{"formula": "anti-Ruddlesden–Popper Ba₄As₂O", "xc": "PBEsol+D3", "electron effective mass m* [m_e]": 0.20}
{"formula": "Mg4ZnO5", "sg": "I4/m", "xc": "rigid-ion Morse (force field)", "V/N [Å3/atom]": 9}
{"formula": "BaMn2As2", "sg": "I4/mmm", "xc": "LAK", "net spin moment [μ_B/atom]": 0.0}
{"formula": "KLaTi₂O₆", "sg": "Fm-3m", "xc": "GGA-PBE", "energy relative to the Amm2 ordering [meV/atom]": 56.87}
{"formula": "MgCdZn₂Te₄", "sg": "Cm", "xc": "GGA-PBEsol", "V/N [Å3/atom]": 31}
{"formula": "TaVSe5", "sg": "C2/m", "xc": "GGA-PBEsol", "calculated band gap [eV]": 0.0}
{"formula": "GaAl₂P₂N", "sg": "Imm2", "xc": "r²SCAN", "directionally averaged hole effective mass (harmonic mean) [m_e]": 0.349}
{"formula": "MnS", "sg": "I-4m2", "xc": "GGA-PBE", "max. atomic spin moment m_s [μB]": 3.864, "lab value": "MnS (α, Fm-3m): ordered moment = 5 μB (for Mn, low temperature, neutron diffraction)"}